First-principles data

- near-interface O vacancy holding 2 F atoms at Al2O3 on (0001)-oriented 4H-SiC, 0.8 Å into the amorphous Al2O3 from interface 1, the Si face, (0001), of 4H-SiC against Al2O3: HSE06 (remark: one site in one model; includes a wider rearrangement of the stack; not checked against measurements) binding energy (positive if bound) relative to 2 separate atoms of interstitial F 2.8 Å into the amorphous Al2O3 (Fermi level at mid-gap of 4H-SiC) 1.89 eV, binding energy (positive if bound) relative to 2 separate atoms of interstitial F 2.8 Å into the amorphous Al2O3 (Fermi level at the CBM of 4H-SiC) -1.24 eV